Simulation summary

crystal	symmetry	case	functional	remark	result
LiCu3TiTe4	P-43m	Na substituting for Li, 1 in 4	r²SCAN	-	a 6.130 Å; mean dopant-site bond length (CN = 4) 2.836 Å; volumetric strain based on volume per atom 2.151 %
Bi4Sb2SeTe8	-	neutral Se-on-Sb antisite in a sheet, 30-atom cell	r²SCAN	doubtful	work function Φ 5.1 eV
orthorhombic In2GaP2Sb	Imm2, orthorhombic	(010) face, 18.8 Å slab	vdW-DF-C09	-	valence band maximum below the vacuum level 4.5 eV
tetragonal Li2YLuS4	I-4m2, tetragonal	-	PET-OMAD-S (machine-learned potential)	-	isotropic shear modulus μ (Hill approximation) 34.68 GPa; aggregate Young's modulus Y (VRH) 86.39 GPa; maximum zone-centre phonon frequency ω_max of the modelled cell 295.9 cm^-1; mixing energy relative to LiLuS2 and LiYS2 in the I41/amd structure 5.893 meV per atom; Voigt-Reuss-Hill Poisson ratio ν_VRH 0.245; aggregate compressional wave velocity V_P 4.852 km/s
tetragonal Mg2ScPd3	P4/mmm, tetragonal	-	WC	-	D(E) averaged from about 0.4 eV below to about 0.4 eV above E_F 0.451 states/eV per atom
tetragonal ZrTi2C3	I4/mmm, tetragonal	-	PBEsol	-	volume per atom 11 Å3/atom
tetragonal Mg4TiPt5	P4/mmm, tetragonal	-	PET-OMAD-S (machine-learned potential)	-	isotropic shear modulus μ (Hill approximation) 57.92 GPa; aggregate Young's modulus Y (VRH) 151.5 GPa; elastic constant C11 194.6 GPa; elastic constant C12 86.51 GPa; elastic constant C13 111.8 GPa; elastic constant C33 174.6 GPa
HfCoSi	P4/nmm	neutral Si interstitial, 24-atom cell	r2SCAN+rVV10	-	D(E) averaged from about 0.4 eV below to about 0.4 eV above E_F 0.498 states/eV per atom
monoclinic RhCuSe4	P2/m, monoclinic	(100) face, 4.8 Å slab	r²SCAN	-	average nearest-neighbor distance ⟨d_NN⟩ 2.429 Å; slab thickness d between the centres of the outermost atoms 2.672 Å; shortest nearest-neighbor distance 2.405 Å
tetragonal Zr2CoNiBi2	P-4m2, tetragonal	-	PBEsol	-	compression modulus 127 GPa
tetragonal Ir4Co5	I4/mmm, tetragonal	(100) face, 7.7 Å slab	r2SCAN+rVV10	-	specific surface energy 3.2 J/m²
tetragonal MnPd5Bi	P4/mmm, tetragonal	neutral point defect Mn_Pd (10-fold site), 28-atom host supercell	PBEsol	-	avg. 1NN radial relaxation around the defect (+ outward, − inward) -0.010 Å; largest host-atom relaxation distance 0.103 Å